With hybrid DFT (HSE06), we obtain for PbSnIr2O6 (#176) a calculated band gap of 2.6 eV.
Calculations on Be2Si3CN4 (#115) with hybrid DFT (HSE06) yield a calculated band gap of 3.1 eV.
Calculations on Sb2S5 (Ama2) with DD-RSH-CAM with spin-orbit coupling yield a calculated band gap of 2.1 eV.
Calculations on TaMn2 (#194) with r2SCAN+rVV10 yield a calculated band gap of 0.0 eV.
Calculations on (NO)(BF3)(B2F7) (#1) with hybrid DFT (HSE06) yield a calculated band gap of 5.3 eV.
Calculations on Li2Ti3Pd2AuInAl2 (Imm2) with B3LYP yield a calculated band gap of 1.4 eV.
With hybrid DFT (HSE06), we obtain for LiVS2 (P31m) a calculated band gap of 1.5 eV.
Calculations on CsNaY3(O2)F9 (#1) with hybrid DFT (HSE06) yield a calculated band gap of 6.7 eV.